Simulation summary

BP(111)B (F-43m) on top of Li2O(111) (Fm-3m) by r2SCAN+rVV10 → ideal work of separation 1.96 J/m^2, d_min (film–substrate) 1.38 angstrom, interfacial dipole 4.34 eV
Mn2Au(001) (I4/mmm) on top of MgAl2Se4(0001) (R-3m) by r2SCAN+rVV10 with HSE06 band edges (remark: this method failed a lab check: a barrier's change between two metals on one substrate) → Schottky barrier to the conduction band -0.242 eV, Schottky barrier to the valence band 2.20 eV
amorphous Al2O3–RuTi interface by r2SCAN with HSE06 band edges (remark: a learned potential made the glass; doubtful) → Schottky barrier to the valence band 4.40 eV
ZnCO3(10-14) (R-3c)/La2SiO5(10-1) (P21/c) heterointerface by r2SCAN+rVV10 with HSE06 band edges → valence-band offset (ZnCO3 minus La2SiO5) -0.434 eV, conduction-band offset (ZnCO3 minus La2SiO5) -0.837 eV
CuAl(10-1) (C2/m) on top of In4Sn3O12(001) (P-1) by r2SCAN+rVV10 (remark: this method failed a lab check: work of separation) → ideal work of separation 2.73 J/m^2
Im-3m Ta(110) on P213 RuGe(110) by r2SCAN+rVV10 → d_min (film–substrate) 2.48 angstrom, interfacial dipole -0.274 eV
RuGa2(111) (Fddd) on top of CaH2(011) (Pnma) by r2SCAN+rVV10 → ideal work of separation 1.40 J/m^2, d_min (film–substrate) 1.71 angstrom, interfacial dipole 1.97 eV
vertical BiOCl/GaS heterostructure of monolayers by HSE06 with r2SCAN's spin-orbit shift → calculated band gap of GaS 3.30 eV, calculated band gap of BiOCl 3.51 eV
Hf2ZnN(041) surface (space group Cmcm) by r²SCAN → γ_surf 2.1 J/m^2
R-3c TeO3(10-11) on R-3c Al2O3(01-12), fit 3 by r2SCAN+rVV10 → ideal work of separation 1.94 J/m^2, d_min (film–substrate) 1.75 angstrom, interfacial dipole 2.75 eV
Pm-3n Mo3Ge(100) on Pca21 ZrO2(110), fit 3 by r2SCAN+rVV10 (remark: this method failed a lab check: work of separation) → ideal work of separation 2.37 J/m^2
Sc7SiS5 (space group Cmcm) by r²SCAN → enthalpy of formation -1.8 eV per atom
Hf6C5 (space group C2/m) by r²SCAN → shear modulus G 166 GPa, Young's modulus (Y) 394 GPa
InSe(0001) (P-6m2) on top of Ba3Nb2O8(0001) (R-3m) by r2SCAN+rVV10 → ideal work of separation 0.231 J/m^2, d_min (film–substrate) 3.43 angstrom, interfacial dipole 0.481 eV
SiO2(10-10) (P3221) on top of AlPO4(0001) (P3121), fit 2 by r2SCAN+rVV10 → d_min (film–substrate) 1.61 angstrom
SiO2(101) (I-42d) on top of IrF3(0001) (R-3c) by r2SCAN+rVV10 → d_min (film–substrate) 1.59 angstrom